Simulation summary

InGaZnO4 in a low-density amorphous state at 5.53 g/cm³, Ga atom (bonded to 5 O at 1.82 to 2.13 Å), defect-free, quenched sample 6; HSE06 on r2SCAN geometries (remark: such values missed their lab check; a learned potential made the glass; the sign means little, as η is near 1); ⁷¹Ga quadrupole coupling constant (C_Q): -21.9 MHz
(101)-oriented α-cristobalite SiO2 with 4.9 × 10¹⁴ surface Si-CH3 groups/cm², Cl atom (bonded to C of the surface) of reacted Cl2 (split into CH3Cl (with CH3 from the slab, with no bond to the surface) and Cl (on Si)), coverage 0.61 per nm²; PBEsol ΔSCF on r2SCAN+rVV10 geometries (remark: not checked against measurements; other products may be lower); ΔBE(Cl 2p3/2) vs. Cl bonded to Cl in Cl2(g): -2.77 eV